Calculated properties

crystal	symmetry	functional	remark	highest phonon wavenumber at q = 0 (without LO–TO splitting) [cm-1]
HfMo	Fd-3m	HSE	without LO-TO splitting	182